DFT results

compound	space group	system	theory	result
FeCr2S4	C2/m	(001) surface, 10.2 Å film	HSEsol	highest spin magnetic moment among all atomic sites 3.335 μ_B
RbAu$_2$AsS$_4$	No. 23	-	GAM	m$_e$* 0.51 m_0